r2SCAN predicts that Y at the Cu(111)/α-quartz SiO2(0001) coincidence interface with O-terminated SiO2 (most stable site, one solute atom per 0.66 nm², matched at 4:1 surface cells, rotated by 0°, SiO2 strained by 2.8% and 2.8%) (remark: an idealized interface, with no sites tried inside the SiO2) has a nearest O neighbour distance from the Y solute of 2.12 angstrom, a nearest Cu neighbour distance from the Y solute of 2.77 angstrom, a Q_Bader(Y solute) of 2.16 e and a V_Vor(Y solute) of 14.3 Å^3.